Calculated properties

DFT (r2SCAN) predicts that CaTaO2N (calcium tantalum oxynitride) in Pmc21, no. 26 has an electron density of states mass of 0.83 m_e, an effective density of conduction states at 300 K of 1.9e+19 per cm³, a distance to the next conduction band of 0.14 eV, a hole mass of 1.0 m_e, a hole density of states mass of 4.4 m_e and an effective density of valence states at 300 K of 2.3e+20 per cm³.
r2SCAN+rVV10 predicts that BPI3Br3 in Pnma has a mean Bader charge (B) of 1.43 e, a mean Bader charge (P) of 0.14 e, a mean Bader charge (I) of 0.03 e and a mean Bader charge (Br) of -0.55 e.
r2SCAN+rVV10 gives TeS in P1, no. 1 a mean Bader charge (Te) of 0.39 e and a mean Bader charge (S) of -0.39 e.
r2SCAN+rVV10 predicts that Li3TeSe3Cl in R3m, no. 160 has an electron density of states mass of 0.71 m_e, an effective density of conduction states at 300 K of 1.5e+19 per cm³, a distance to the next conduction band of 0.80 eV, a hole mass of 1.2 m_e, a hole density of states mass of 1.2 m_e and an effective density of valence states at 300 K of 3.3e+19 per cm³.
DFT (r2SCAN) predicts that Ti3VMo4 in Immm has a formation energy of -0.07 eV/atom.
DFT (r2SCAN) gives Rh4CoHf5 in P4/mmm, no. 123 a nearest neighbours (Hf–Co) of 2.78 Å and a nearest neighbours (Hf–Rh) of 2.79 Å.
DFT (r2SCAN) predicts that PuY2Li3Se6 in C2/m, no. 12 has an electron mass (at 2° from a) of 8.7 m_e, an electron mass (along b) of 18 m_e and an electron mass (at 2° from the normal to the ab plane) of 40 m_e.
DFT (r2SCAN) gives CoCaSi2 in P21/m, no. 11 a quadrupole coupling size (Co) of 37.5 MHz and a highest NQR line (Co) of 7.22 MHz.
r2SCAN shifted to the HSE06 gap predicts that RaGdSi4N7 in P63mc has a refractive index at long wavelengths of 2.17, an electronic permittivity of 4.71, a refractive index at 589 nm of 2.22, a birefringence at long wavelengths of 0.004, a birefringence at 589 nm of 0.006 and a Abbe number of 35.
DFT (r2SCAN) gives Ga2Au2MgLa in P-3m1, no. 164 a shear modulus of 39.4 GPa, a Young's modulus of 103 GPa, a Poisson ratio of 0.31, a density of 9.29 g/cm³, a hydrostatic bulk modulus of 87.2 GPa and a universal anisotropy index of 0.37.
DFT (r2SCAN) predicts that LaFe2SiP in I4mm has an elastic constant (C11) of 212 GPa, an elastic constant (C12) of 50.7 GPa, an elastic constant (C13) of 67.6 GPa, an elastic constant (C33) of 101 GPa, an elastic constant (C44) of 91.3 GPa and an elastic constant (C66) of 79.7 GPa.
r2SCAN+rVV10 predicts that GaTeF in Pm has a nearest neighbours (Ga–F) of 1.79 Å and a nearest neighbours (Ga–Te) of 2.61 Å.
DFT (r2SCAN) gives Zn5NiLa6 in Immm, no. 71 a unscreened plasma energy of free electrons of 3.23 eV, a least unscreened plasma energy over polarisations of 3.12 eV, a lowest plasmon of 11.84 eV, a plasmonic quality −ε1/ε2 at 633 nm of 0.14, a sunlight absorbed by an opaque piece of 37 % and a daylight through a 10 nm film of 21 %.
DFT (r2SCAN) gives Al3ScC3 in P63/mmc, no. 194 a field gradient Vzz (Sc) of -0.157 ×10²¹ V/m², a field gradient's asymmetry (Sc) of 0.00, a quadrupole coupling size (Sc) of 0.837 MHz and a highest NQR line (Sc) of 0.179 MHz.
DFT (r2SCAN) gives Zr3Si in Pnma, no. 62 a unscreened plasma energy of free electrons of 2.32 eV, a least unscreened plasma energy over polarisations of 1.91 eV, a lowest plasmon of 16.69 eV, a sunlight absorbed by an opaque piece of 44 %, a daylight through a 10 nm film of 23 % and a width of hyperbolic range of 0.00 eV.
DFT (r2SCAN) gives CuMn2Sb3 in P-4m2, no. 115 an electrons per atom (filled shells, Sb 5p) of 3.6 and a band centre from the Fermi level (filled shells, Sb 5p) of -3.51 eV.
DFT (r2SCAN) gives Ga5Ni in I4/mcm, no. 140 a volume of 15.8 Å³/atom.
r2SCAN+rVV10 predicts that Th2AsI2 in P-3m1, no. 164 has a reflectance (450 nm) of 14 %, a reflectance (550 nm) of 29 %, a reflectance (633 nm) of 32 % and a reflectance (650 nm) of 33 %.
r2SCAN+rVV10 predicts that Ba2YSe3 in P-3m1 has a shear modulus of 30.7 GPa, a Young's modulus of 77.4 GPa, a Poisson ratio of 0.26, a density of 5.39 g/cm³, a hydrostatic bulk modulus of 53.3 GPa and a universal anisotropy index of 1.6.
DFT (r2SCAN) predicts that CrZnMg2N4 in I-42m, no. 121 has an electron density of states mass of 1.2 m_e, an effective density of conduction states at 300 K of 3.2e+19 per cm³, a distance to the next conduction band of 0.66 eV, a hole mass of 1.6 m_e, a hole density of states mass of 5.8 m_e and an effective density of valence states at 300 K of 3.5e+20 per cm³.
DFT (r2SCAN) predicts that IrRhNi in Imm2, no. 44 has a colour CIELAB (L*) of 90, a colour CIELAB (a*) of 0.00, a colour CIELAB (b*) of 3 and a colour CIELAB (C*) of 3.
DFT (r2SCAN) predicts that SrSeO4 (strontium selenate) in Cmcm, no. 63 has a mean Bader charge (Sr) of 1.71 e, a mean Bader charge (Se) of 2.98 e and a mean Bader charge (O) of -1.17 e.
DFT (r2SCAN) predicts that SnIn5Ca6 in Cmmm, no. 65 has an interband ε2 (0.5 eV) of 39, an interband ε2 (0.75 eV) of 25, an interband ε2 (1 eV) of 22, an interband ε2 (1.25 eV) of 23, an interband ε2 (1.5 eV) of 20 and an interband ε2 (2 eV) of 10.
DFT (r2SCAN) predicts that ScNiIrSi3 in I4/mmm has a plasma frequency of 3.57 eV, a rms Fermi velocity of 4.65 ×10⁵ m/s, a resistivity times mean free path of 18.5 ×10⁻¹⁶ Ω m², a lowest plasma frequency of 2.87 eV, a highest plasma frequency of 3.88 eV and a resistivity times mean free path along best axis of 15.7 ×10⁻¹⁶ Ω m².
DFT (r2SCAN) predicts that Mo4W2Nb2Ta in C2/m, no. 12 has a volume of 16.4 Å³/atom.
DFT (r2SCAN) gives AuPdBa2 in P21/m, no. 11 an interband ε2 (0.5 eV) of 9.2, an interband ε2 (0.75 eV) of 8.7, an interband ε2 (1 eV) of 10, an interband ε2 (1.25 eV) of 11, an interband ε2 (1.5 eV) of 15 and an interband ε2 (2 eV) of 12.
DFT (r2SCAN) gives Pt2Ir4Rh3 in C2/m, no. 12 a unscreened plasma energy of free electrons of 6.81 eV, a least unscreened plasma energy over polarisations of 6.27 eV, a plasmonic quality −ε1/ε2 at 633 nm of 0.84, a sunlight absorbed by an opaque piece of 19 %, a daylight through a 10 nm film of 10 % and a width of hyperbolic range of 0.00 eV.
DFT (r2SCAN) predicts that In6MgCa in P4/mmm, no. 123 has a mean Bader charge (Ca) of 1.31 e, a mean Bader charge (Mg) of 1.47 e and a mean Bader charge (In) of -0.46 e.
DFT (r2SCAN) predicts that Au4Pd3Ta in C2/m, no. 12 has an interband ε2 (0.5 eV) of 75, an interband ε2 (0.75 eV) of 49, an interband ε2 (1 eV) of 34, an interband ε2 (1.25 eV) of 31, an interband ε2 (1.5 eV) of 31 and an interband ε2 (2 eV) of 27.
DFT (r2SCAN) predicts that Sr3RhSn2 in Pnma has a nearest neighbours (Rh–Sn) of 2.68 Å, a nearest neighbours (Sr–Rh) of 3.12 Å and a nearest neighbours (Sr–Sn) of 3.26 Å.
r2SCAN+rVV10 predicts that Bi2Sn3PtCa3 in P-62m, no. 189 has a field gradient Vzz (Ca) of 0.56 ×10²¹ V/m², a field gradient's asymmetry (Ca) of 0.91, a quadrupole coupling size (Ca) of 0.549 MHz, a highest NQR line (Ca) of 0.107 MHz, a field gradient Vzz (Sn) of -12.9 ×10²¹ V/m² and a field gradient's asymmetry (Sn) of 0.30.
DFT (r2SCAN) gives Ba2Au3Al in Pmm2 an interband ε2 (3 eV) of 5.3 and an interband ε2 (5 eV) of 6.0.